DFT results

The initial uptake of MoO2Br2 after the inhibitor (dimethylamino)trimethylsilane (100 Pa; a full layer wherever it stays) on bare TiN(100) surface versus an amorphous SiO2 surface with 4.1 OH per nm² (under 10 Pa of precursor) was studied in transition-state theory on rev-vdW-DF2//r2SCAN+rVV10 (no better than guessing on published processes) (remark: this method missed its lab check on sticking probabilities; first steps on ideal surfaces, not a film's selectivity; one patch of a glass that a learned potential made; the slab has a lower form; this approach missed its lab check on selectivity), where its log10 of the uptake rate on TiN(100) over that on SiO2 at 250 °C equals 16.0.